Computed values

PBEsol gives HfNbRuNi in P4mm, no. 99 a density of 11.67 g/cm³, a mean distance to the nearest neighbour of 2.692 Å, a lattice constant a of 3.115 Å, a lattice constant c of 6.325 Å and a mean distance from the Nb site to its 8 nearest neighbours of 2.695 Å.
rev-vdW-DF2 gives Sr2NiO2Br2 in I4/mmm, no. 139 (AFM, alternating (101) planes) a calculated band gap of 0.00 eV.
DD-RSH-CAM gives C4H3F2N in Pbca, no. 61 (at 3 GPa) a calculated band gap of 6.27 eV.
PBEsol gives RuBi2 in Pnnm, no. 58 a lowest optical phonon at the zone centre (negative if imaginary) of 60.28 cm⁻¹.